Calculated properties

In0.375Al0.625N/GaN on GaN(10−10) / HSE06 with spin–orbit coupling (remark: this method failed a lab check: barrier for holes) / valence-band edge of In0.375Al0.625N above that of GaN -0.131 eV
In0.25Al0.5625Ga0.1875N/Al0.4375Ga0.5625N on GaN(0001) / HSE06 with spin–orbit coupling (remark: this method failed a lab check: barrier for holes) / valence-band edge of In0.25Al0.5625Ga0.1875N above that of Al0.4375Ga0.5625N 0.138 eV
In0.125Al0.1875Ga0.6875N/gallium nitride heterostructure, strained to GaN (0001) / HSE06 with spin–orbit coupling (remark: this method failed a lab check: barrier for holes) / valence-band edge of In0.125Al0.1875Ga0.6875N above that of GaN 0.006 eV
gallium antimonide/In0.3125Ga0.6875As0.375Sb0.625 heterostructure, strained to Al0.3125Ga0.6875Sb (001) / HSE06 with spin–orbit coupling / valence-band edge of GaSb above that of In0.3125Ga0.6875As0.375Sb0.625 0.111 eV / theoretical energy gap of In0.3125Ga0.6875As0.375Sb0.625 0.253 eV
Al0.0625Ga0.9375N/In0.3125Ga0.6875N heterostructure, strained to ZnO (0001) / HSE06 with spin–orbit coupling (remark: this method failed a lab check: barrier for holes) / valence-band edge of Al0.0625Ga0.9375N above that of In0.3125Ga0.6875N -0.246 eV
In0.3125Al0.5Ga0.1875N/Al0.4375Ga0.5625N on GaN(10−10) / HSE06 with spin–orbit coupling (remark: this method failed a lab check: barrier for holes) / valence-band edge of In0.3125Al0.5Ga0.1875N above that of Al0.4375Ga0.5625N 0.205 eV
KNbO3/LaGa0.5Lu0.5O3 on KTaO3(001) / a dielectric-dependent hybrid with spin–orbit coupling (remark: the hole barrier from the first layer into the second missed its lab check) / valence-band edge of KNbO3 above that of LaGa0.5Lu0.5O3 -0.039 eV
LaAl0.25Lu0.75O3/PbSnO3 on PbSnO3(001) / a dielectric-dependent hybrid with spin–orbit coupling (remark: the hole barrier from the first layer into the second missed its lab check) / valence-band edge of LaAl0.25Lu0.75O3 above that of PbSnO3 -0.234 eV
In0.125Al0.25Ga0.625N/In0.125Al0.375Ga0.5N heterostructure, strained to GaN (10−10) / HSE06 with spin–orbit coupling (remark: this method failed a lab check: barrier for holes) / valence-band edge of In0.125Al0.25Ga0.625N above that of In0.125Al0.375Ga0.5N 0.092 eV
In0.1875Ga0.8125N/In0.1875Al0.375Ga0.4375N heterostructure, strained to GaN (0001) / HSE06 with spin–orbit coupling (remark: this method failed a lab check: barrier for holes) / valence-band edge of In0.1875Ga0.8125N above that of In0.1875Al0.375Ga0.4375N 0.237 eV
La0.5Y0.5LuO3/PbZr0.25Sn0.75O3 heterostructure, strained to PbZr0.25Sn0.75O3 (001) / a dielectric-dependent hybrid with spin–orbit coupling (remark: the hole barrier from the first layer into the second missed its lab check) / valence-band edge of La0.5Y0.5LuO3 above that of PbZr0.25Sn0.75O3 -0.230 eV
potassium tantalate/La0.5Y0.5Sc0.5Lu0.5O3 heterostructure, strained to La0.5Y0.5Sc0.5Lu0.5O3 (001) / a dielectric-dependent hybrid with spin–orbit coupling / valence-band edge of KTaO3 above that of La0.5Y0.5Sc0.5Lu0.5O3 0.042 eV
In0.25Al0.5Ga0.25N/In0.0625Ga0.9375N heterostructure, strained to GaN (0001) / HSE06 with spin–orbit coupling (remark: this method failed a lab check: barrier for holes) / valence-band edge of In0.25Al0.5Ga0.25N above that of In0.0625Ga0.9375N -0.180 eV